{"formula": "CaHfN2", "sg": "I41/amd, no. 141", "xc": "PET-OMAD-S (machine-learned potential)", "lowest optical phonon at the zone centre (negative if imaginary) [cm⁻¹]": -169.5}
{"formula": "AsTeU", "sg": "P4/nmm, no. 129", "case": "(001) in-plane biaxial strain of +4.5%", "xc": "DFT (PBEsol)", "lowest optical phonon at the zone centre (negative if imaginary) [cm⁻¹]": 46.60}
{"formula": "Cu8Ti3", "sg": "C2/m, no. 12", "xc": "EAM (force field)", "lowest optical phonon at the zone centre (negative if imaginary) [cm⁻¹]": 66.44}
{"formula": "K2PdMg2Cl8", "sg": "C2/m", "xc": "PET-OMat-S (machine-learned potential)", "lowest optical phonon at the zone centre (negative if imaginary) [cm⁻¹]": -75.83}
{"formula": "BaEr2MnO5", "sg": "Immm", "xc": "rigid-ion Morse (force field)", "lowest optical phonon at the zone centre (negative if imaginary) [cm⁻¹]": 64.15}
{"formula": "Sc2SeTe2", "sg": "R-3m, no. 166", "xc": "r2SCAN+rVV10", "lowest optical phonon at the zone centre (negative if imaginary) [cm⁻¹]": 53.74}
{"formula": "B3V2Zr2", "sg": "C2/m, no. 12", "xc": "PET-OMAD-S (machine-learned potential)", "lowest optical phonon at the zone centre (negative if imaginary) [cm⁻¹]": 164.6}
{"formula": "GeHfRu", "sg": "Ima2, no. 46", "xc": "PET-OMat-S (machine-learned potential)", "lowest optical phonon at the zone centre (negative if imaginary) [cm⁻¹]": 11.36}
{"formula": "Br2Cl2K2Mg", "sg": "I4/mmm, no. 139", "xc": "PET-MAD-S 1.6 (machine-learned potential)", "lowest optical phonon at the zone centre (negative if imaginary) [cm⁻¹]": 60.18}
{"formula": "FeNb8", "sg": "Fmmm, no. 69", "xc": "DFT (PBEsol)", "lowest optical phonon at the zone centre (negative if imaginary) [cm⁻¹]": 119.3}
{"formula": "MnCoCd2", "sg": "P4/mmm", "xc": "hybrid DFT (HSE06)", "remark": "doubtful", "lowest optical phonon at the zone centre (negative if imaginary) [cm⁻¹]": 94.41}
{"formula": "ordered CsLaS0.5Se1.5", "sg": "P3m1, no. 156", "xc": "DFT (PBEsol)", "lowest optical phonon at the zone centre (negative if imaginary) [cm⁻¹]": 32.52}
{"formula": "AgIn2Sc", "sg": "Fm-3m, no. 225", "xc": "DFT (PBEsol)", "lowest optical phonon at the zone centre (negative if imaginary) [cm⁻¹]": 89.02}
{"formula": "AlCrMn", "sg": "I4mm, no. 107", "xc": "DFT (PBEsol)", "lowest optical phonon at the zone centre (negative if imaginary) [cm⁻¹]": 282.8}
{"formula": "Cl6TiZn", "sg": "R-3, no. 148", "xc": "PET-MAD-S 1.6 (machine-learned potential)", "lowest optical phonon at the zone centre (negative if imaginary) [cm⁻¹]": 27.20}
{"formula": "ordered Cd0.5Zn0.5Pd", "sg": "Fm-3m, no. 225", "xc": "DFT (LDA)", "lowest optical phonon at the zone centre (negative if imaginary) [cm⁻¹]": 137.7}
{"formula": "Al5CoCu4", "sg": "P4/mmm, no. 123", "xc": "SevenNet-0 (machine-learned potential)", "remark": "doubtful: it relaxed to a cell whose proportions differ from the given one's by over 8%", "lowest optical phonon at the zone centre (negative if imaginary) [cm⁻¹]": 40.84}
{"formula": "C6Cl4F8N2O6", "sg": "P-1, no. 2", "xc": "rVV10", "lowest optical phonon at the zone centre (negative if imaginary) [cm⁻¹]": 24.44}
{"formula": "SrRuFeP2", "sg": "I-4m2", "xc": "PET-OMat-S (machine-learned potential)", "lowest optical phonon at the zone centre (negative if imaginary) [cm⁻¹]": 99.71}
{"formula": "Cs2InH5", "sg": "P4/mmm", "xc": "SevenNet-l3i5 (machine-learned potential)", "lowest optical phonon at the zone centre (negative if imaginary) [cm⁻¹]": -427.7}
{"formula": "thortveitite-type In2O7Si2", "case": "ε_[001] = -1%, uniaxial", "xc": "DFT (PBEsol)", "lowest optical phonon at the zone centre (negative if imaginary) [cm⁻¹]": 107.0, "mean electronic relative permittivity": 3.470, "long-wavelength refractive index (mean over directions)": 1.863}
{"formula": "AgCr2N", "sg": "Pmmn, no. 59", "xc": "DFT (PBEsol)", "remark": "not the ground state", "lowest optical phonon at the zone centre (negative if imaginary) [cm⁻¹]": 87.03}
{"formula": "Ga2GeNi12Ta", "sg": "I4/mmm, no. 139", "xc": "MACE-MPA-0 (machine-learned potential)", "lowest optical phonon at the zone centre (negative if imaginary) [cm⁻¹]": 100.4}
{"formula": "Ba5Mg", "sg": "P-62m, no. 189", "xc": "DFT (PBEsol)", "lowest optical phonon at the zone centre (negative if imaginary) [cm⁻¹]": 37.54}